formula  space group  system  theory  remark  result
AsAu2BiCs4  Amm2  -  r2SCAN+rVV10  -  EFG V_zz (Au) -49.0 ×10²¹ V/m²; EFG asymmetry parameter η at the Au site 0.10; absolute value of eQV_zz/h at the gold nucleus 648 MHz; highest nuclear quadrupole resonance frequency of gold 324 MHz
magnesium tin nitride  I-42d  nitrogen self-interstitial  r2SCAN with HSE06 band edges  -  trap level E_t − E_v (2+/1+) 0.65 eV
LiBaAs  P-6m2  Fe on Li's site  DD-RSH-CAM  -  trap level E_t − E_v (1+/0) 1.25 eV; trap depth E_c − E_t (1+/0) 0.09 eV
Cl8K2NpSn  P2/m  -  HSE  -  calculated minimum direct energy gap 1.96 eV
1T-TaS2/1L-MoS2 junction  -  -  r2SCAN+rVV10  -  vacuum level change (sheet-covered minus bare surface) -0.065 eV
IrNiSi4Y2  Amm2  -  r²SCAN  -  absolute value of eQV_zz/h at the iridium nucleus 64.2 MHz; highest nuclear quadrupole resonance frequency of iridium 34.5 MHz
As2BaCu4  R-3m  free carriers (electrons)  r2SCAN + SOC  The undoped crystal's own electrons and holes change the coefficient by 10 μV/K or more up to 10²¹ per cm³ at 300 K, up to 10²¹ at 600 K and up to 10²¹ at 900 K, and the second set's often at heavier doping and lower temperature too. Those values hang on the overlap, and on giving electrons and holes the same relaxation time. r2SCAN can close a real gap  Seebeck coefficient S at T = 600 K and doping concentration 1e+18 cm⁻³ -5 uV/K; Seebeck coefficient S at T = 600 K and doping concentration 1e+19 cm⁻³ -5 uV/K; Seebeck coefficient S at T = 600 K and doping concentration 1e+20 cm⁻³ -6 uV/K
MnSc4Zn  P-1  -  r²SCAN  -  ρλ along the worst axis 50.2 ×10⁻¹⁶ Ω m²
NNiSr  P4/mmm  -  r²SCAN  -  cohesive energy of the solid 4.39 eV atom⁻¹; ρ 5.19 g/cc
AlF3(01-12) [R-3c]/InSb(110) [F-43m] junction  -  -  r2SCAN+rVV10 with HSE06 band edges  this method missed its lab check  ΔE_c (AlF3 relative to InSb) 2.66 eV
AgIn2AsS2  I-4m2  N on S's site  HSE  further charges may be stable  trap level E_t − E_v (0/1-) 0.39 eV; trap depth E_c − E_t (0/1-) 0.41 eV
GeSe3Tl2  P-1  antimony-for-germanium substitution  DD-RSH-CAM  -  trap level E_t − E_v (1+/1-) 0.80 eV; trap depth E_c − E_t (1+/1-) 0.94 eV
cadmium orthoarsenate  P2_1/c  oxygen self-interstitial  r2SCAN with HSE06 band edges  -  trap level E_t − E_v (2+/1+) 0.44 eV; trap level E_t − E_v (0/1-) 2.30 eV; trap depth E_c − E_t (0/1-) 1.20 eV
IrRh2Sr2  Immm  -  r²SCAN  -  EFG V_zz (Ir) 17.9 ×10²¹ V/m²; EFG asymmetry parameter η at the Ir site 0.49; absolute value of eQV_zz/h at the iridium nucleus 353 MHz; highest nuclear quadrupole resonance frequency of iridium 183 MHz
Sr4Ta2O9  P63/m  W on Ta's site  r2SCAN with HSE06 band edges  -  N_unpaired (q = -3) 2
La4Fe3IrSi4  P-4m2  193Ir Mössbauer spectrum  r²SCAN  -  Ir quadrupole splitting 0.32 mm/s; EFG V_zz (Ir) 1.92 ×10²¹ V/m²; EFG asymmetry parameter η at the Ir site 0.77
MgAgAu4Zn2  R-3m  -  r²SCAN  -  EFG V_zz (Ag) -0.07 ×10²¹ V/m²
GaP0.3125Sb0.6875/InP on InP(001)  -  -  HSE06 + SOC  -  ΔE_c (InP relative to GaP0.3125Sb0.6875) -0.423 eV; calculated bandgap of GaP0.3125Sb0.6875 0.926 eV
Ir/InAlAs2(110) stack  -  -  r2SCAN with HSE06 band edges  this method failed a lab check: a barrier's change between two contacts on one III–V crystal; this method failed a lab check: a barrier's change between two nitrides or other such compounds on Si or Ge  Schottky barrier height for electrons 0.41 eV; Schottky barrier height for holes 0.95 eV
InLaS3  Pnma  -  r2SCAN + SOC  The undoped crystal's own electrons and holes change the coefficient by 10 μV/K or more up to 10¹⁸ per cm³ at 900 K, and the second set's often at heavier doping and lower temperature too. Those values hang on the gap, and on giving electrons and holes the same relaxation time. r2SCAN usually makes a gap too narrow. HSE06 gives these bands a gap of 1.79 eV  intrinsic σ/τ along the a axis at 600 K 2.4e-05 ×10¹⁸ per Ω m s; b-axis electrical conductivity per relaxation time σ/τ of the undoped material at 600 K 5e-05 ×10¹⁸ per Ω m s; c-axis electrical conductivity per relaxation time σ/τ of the undoped material at 600 K 1.2e-05 ×10¹⁸ per Ω m s
Cu2GeHgS2Se2  C2  -  r²SCAN  -  EFG V_zz (Hg) 9.89 ×10²¹ V/m²; EFG asymmetry parameter η at the Hg site 0.07
Tl2OsCl4F2  C2/m  -  r2SCAN+rVV10  -  EFG V_zz (Os) 22.4 ×10²¹ V/m²; EFG asymmetry parameter η at the Os site 0.02; absolute value of eQV_zz/h at the osmium nucleus 467 MHz; highest nuclear quadrupole resonance frequency of osmium 233 MHz
amorphous Ti0.9Ta0.1O1.76N0.2 on 4H-SiC  -  -  r²SCAN  a learned potential made the glass  density of the insulating layer 4.019 g/cc; electronic dielectric constant of the gate insulator 5.151
MgAu2Sb  P4/mmm  -  r²SCAN  -  absolute value of eQV_zz/h at the gold nucleus 288 MHz; highest nuclear quadrupole resonance frequency of gold 144 MHz